{"formula": "chalcocyanite (CuSO4)", "experiment": "refractive index = 1.733 (at 589 nm, 298 K)", "xc": "HSE06+D3", "remark": "of the electrons alone, at long wavelengths", "index of refraction": 1.73, "double refraction": 0.0204}